DFT results

Within r2SCAN meta-GGA, TiTa2C2 [Immm, no. 71] is found to have a minimum optical phonon frequency ω_min at the Γ point (imaginary modes negative) of 152.2 1/cm.